* CuIr4Sc5 (P4/mmm, no. 123): r2SCAN volume 16.7 Å³ per atom
* C3N3Si2Ti8 (P-3m1, no. 164): r2SCAN volume 11.2 Å³ per atom
* La3PuO4Cl4 (Pmm2): r2SCAN+U volume 19.4 Å³ per atom
* CaRh2Sn2 (I4/mmm, no. 139): r2SCAN volume 21.7 Å³ per atom
* La2Rh2Zn15 (R-3m, no. 166): r2SCAN volume 16.2 Å³ per atom
* C2GeSc4 (Cmcm, no. 63): r2SCAN volume 16.3 Å³ per atom
* Pt7Rh4Ta (P-1, no. 2): r2SCAN volume 14.9 Å³ per atom
* Br7Cs2KMn2 (I4/mmm, no. 139): r2SCAN+U+rVV10 volume 33.2 Å³ per atom
* Mg5Pd3 (I4/mcm, no. 140): r2SCAN volume 17.6 Å³ per atom
* RhPd2Pt8 (C2/m): r2SCAN volume 15.1 Å³ per atom
* Na4Nd3TmS8 (R-3m): r2SCAN volume 23.8 Å³ per atom
* CrGdOSe2 (C2/m, no. 12): r2SCAN volume 17.9 Å³ per atom